{"compound": "Ba4ScSnSb2O12", "space_group": "R-3m", "method": "GGA-PBEsol", "shear modulus of elasticity [GPa]": 89, "modulus of elasticity in tension [GPa]": 221}
{"compound": "As1 Ca2 F3", "space_group": "P2221, No. 17", "method": "r2SCAN meta-GGA", "total magnetic moment per atom [μB/atom]": 0.00}
{"compound": "Al1 C3 N1 Si3 (10-10) surface", "space_group": "P3m1, No. 156", "method": "r2SCAN meta-GGA", "remark": "may be polar", "surface energy [J/m2]": 2.67}
{"compound": "NaCl-type indium monotelluride (2 1 0) surface", "method": "r²SCAN+rVV10", "surface energy [J/m2]": 0.45}